crystal, case, theory, remark, result
bond-switch-generated a-SiO2 of normal density, "one Ar atom, at rest in the lowest-energy site of one cell, centered 3.25 Å from the nearest atom of the pristine glass, shortest contact Ar–O 3.27 Å", r²SCAN+rVV10, the glass is a bond-switching model, "guest harm. vib. freq. (highest, glass fixed) 70 cm-1; 2nd highest harmonic vibrational wavenumber of the guest in the rigid glass 20 cm-1"
amorphous Si4O5N2, "one Xe atom, at one cell's lowest site, centred 3.17 Å from the nearest atom of the undisturbed glass, closest contact Xe to O 3.25 Å, at rest", r²SCAN+rVV10, a learned potential made the glass, "guest harm. vib. freq. (highest, glass fixed) 70 cm-1; 2nd highest harmonic vibrational wavenumber of the guest in the rigid glass 60 cm-1; 3rd highest guest harmonic frequency in the frozen-host approximation 50 cm-1"
Si27C18O45H54 model of porous organosilicate glass (SiCOH) with two methyls for every three silicon atoms, "one HCl molecule, transition state with a closest contact of 2.10 Å between two H atoms, at the bottleneck of one cell, centered 3.06 Å from the nearest atom of the glass before insertion", r²SCAN+rVV10, "the glass is a bond-switching model; a lower path may be missing; the top is approximate, as no saddle converged", "guest harm. vib. freq. (highest, glass fixed) 2890 cm-1; 2nd highest harmonic vibrational wavenumber of the guest in the rigid glass 200 cm-1; 3rd highest guest harmonic frequency in the frozen-host approximation 50 cm-1"
a-SiCN:H with 21 at.% H (modeled as Si46N32C26H28), "one CH4 molecule, at rest in the lowest-energy site of one cell, centered 2.19 Å from the nearest atom of the pristine glass, shortest H–H contact 2.01 Å", r²SCAN+rVV10, "the glass is a bond-switching model; for the intact gas, which may also react with the glass", harmonic vibrational frequency of the guest's 13th highest mode with the glass atoms frozen 160 cm-1; harmonic vibrational frequency of the guest's 14th highest mode with the glass atoms frozen 90 cm-1; harmonic vibrational frequency of the guest's 15th highest mode with the glass atoms frozen 70 cm-1